First-principles data

With HISS, we obtain for H interstitial (H_i) near the interface, nitrided SiO2 on 4H-SiC polar faces (4.7 Å into the 4H-SiC from interface 2, the C face, (000-1), of 4H-SiC against nitrided SiO2, bonded to 1 C at charge +1, bonded to 4 Si at charge -1) (remark: one site in one model; a metastable level in HSE06; its depth differs with its charge; the same calculation in HSE06 missed its lab check) a (0/-1) charge transition level above the VBM of 4H-SiC of 1.56 eV.